Calculated properties

| Formula | System | Functional | Mean Bader charge of Mg [e] | Mean Bader charge of Hf [e] | Mean Bader charge of O [e] |
|---|---|---|---|---|---|
| polar Pca2₁ HfO2 containing Mg on 3.12% of cation sites together with compensating O-site vacancies on 1.56% of O sites | (111) growth plane, +3% biaxial strain, disorder represented by a single quasi-random Hf31MgO63 supercell | r2SCAN+rVV10 | 1.77 | 2.73 | -1.37 |